Calculations on a neutral tantalum interstitial (Ta_i) in Se5TaTeZr2 (No. 1) (pure-element reservoirs, 36-atom supercell) with MACE-MPA-0 (machine-learned potential) (remark: doubtful: it includes the strain energy of another functional's geometry) yield a formation energy of 0.21 eV.